Task: estimate the r2SCAN result for Cd4Ba2Si3GeO14 [Pm, No. 6].
Answer: formation enthalpy -2.4 eV per atom

Q: What does r2SCAN give for Sc3Hf2TaIr6 [Cmmm]?
A: The formation enthalpy is -1.0 eV per atom.

Q: What does PBEsol give for ZrTi2V [P4/mmm]?
A: The formation enthalpy is 0.1 eV per atom.

Task: estimate the r2SCAN result for Mo4CrSi3 [I4/mcm].
Answer: formation enthalpy -0.4 eV per atom

Q: What does PBEsol give for In2Fe3Ti [P4/mmm, No. 123]?
A: The formation enthalpy is 0.0 eV per atom.

Q: What does MS2 give for TiN [P63/mmc, No. 194] (remark: doubtful: it includes the strain energy of another functional's geometry)?
A: The formation enthalpy is -1.6 eV per atom.
In the lab, TiN (Fm-3m) shows a formation enthalpy of -336.4 kJ/mol (298 K).

Q: What does r2SCAN give for Sn4AuAgLa2 [Amm2, No. 38]?
A: The formation enthalpy is -0.5 eV per atom.

Task: estimate the MS2 result for IrBiO4 [C2/c] (remark: doubtful: it includes the strain energy of another functional's geometry).
Answer: formation enthalpy -1.0 eV per atom

Q: What does r2SCAN give for V5MoRu4 [P4/mmm]?
A: The formation enthalpy is -0.3 eV per atom.

Task: estimate the PBEsol result for YSrF5 [P4/mmm, No. 123].
Answer: formation enthalpy -4.0 eV per atom

Task: estimate the LDA result for β-B2O3 [Cmc21, No. 36] (remark: doubtful: it includes the strain energy of another functional's geometry).
Answer: formation enthalpy -2.7 eV per atom
As measured, B2O3 (hexagonal, P3121) has a formation enthalpy of -1272.8 kJ/mol, or -2.6383 eV/atom (298 K).

Task: estimate the PBEsol result for Ag3RbBr6 [Cmmm, No. 65].
Answer: formation enthalpy -0.7 eV per atom

Q: What does PBEsol give for BiFe2LaO6 [R-3, No. 148] (remark: not the ground state)?
A: The formation enthalpy is -1.7 eV per atom.

Task: estimate the MACE-MPA-0 (machine-learned potential) result for Pb3Mg2Se4Te [Imm2, No. 44].
Answer: formation enthalpy -0.7 eV per atom

Q: What does N12 give for C2H8AtN [C2/m, No. 12] (remark: doubtful: it includes the strain energy of another functional's geometry)?
A: The formation enthalpy is -0.3 eV per atom.

Task: estimate the SOGGA11 result for NiCu2Co3 [C2/m, No. 12] (remark: doubtful: it includes the strain energy of another functional's geometry).
Answer: formation enthalpy 0.2 eV per atom

Q: What does PBEsol give for AlAgSiTe2Se2 [C2, No. 5] (C2 order with 33% unlike pairs)?
A: The formation enthalpy is -0.3 eV per atom.

Task: estimate the vdW-DF2 result for ZnPt2Si2 [C2/m, No. 12].
Answer: formation enthalpy -0.4 eV per atom

Q: What does r2SCAN give for Zn2SnPbTe4 [C2/m, No. 12]?
A: The formation enthalpy is -0.3 eV per atom.

Task: estimate the SCAN result for PtNiPd2Ge2 [P-4m2, No. 115] (remark: doubtful: it includes the strain energy of another functional's geometry).
Answer: formation enthalpy -0.5 eV per atom

Q: What does r2SCAN give for GaSc5P6 [P4/mmm, No. 123]?
A: The formation enthalpy is -1.4 eV per atom.

Task: estimate the HSE06 result for Ag3In2Sn3 [R-3m] (remark: doubtful: it relaxed to a cell whose proportions differ from the given one's by over 8%).
Answer: formation enthalpy 0.1 eV per atom

Q: What does LDA give for Co3Pt2 [P-3m1] (remark: doubtful: it includes the strain energy of another functional's geometry)?
A: The formation enthalpy is 0.3 eV per atom.

Task: estimate the vdW-DF-cx result for Cu5La [F-43m, No. 216].
Answer: formation enthalpy -0.1 eV per atom
Experiment gives Cu5La (P6/mmm) a formation enthalpy of -75.7 kJ/mol (298 K).

Q: What does LDA give for C6H4BClF3NO2 [C2/c, No. 15] (remark: doubtful: it includes the strain energy of another functional's geometry)?
A: The formation enthalpy is -0.9 eV per atom.

Q: What does HSE06 give for CdLaCa [I4mm, No. 107] (remark: doubtful: it includes the strain energy of another functional's geometry)?
A: The formation enthalpy is -0.2 eV per atom.

Task: estimate the PET-OMat-S (machine-learned potential) result for ZrCuLa3S7 [P63, No. 173].
Answer: formation enthalpy -1.8 eV per atom

Q: What does HSE06 give for Ag3PSe4 [P-43m, No. 215] (remark: doubtful: it includes the strain energy of another functional's geometry)?
A: The formation enthalpy is -0.1 eV per atom.

Q: What does PBEsol give for PbZrBa2O6 [P4/mmm, No. 123]?
A: The formation enthalpy is -2.6 eV per atom.

Task: estimate the WC result for CSi5 [P2/c, No. 13] (remark: doubtful: it includes the strain energy of another functional's geometry).
Answer: formation enthalpy 0.1 eV per atom

Q: What does MS-PBEl give for Cs2NpI6 [Fm-3m]?
A: The formation enthalpy is -1.3 eV per atom.

Task: estimate the PET-OMAD-S (machine-learned potential) result for AuKC2N2 [R-3m, No. 166].
Answer: formation enthalpy 0.0 eV per atom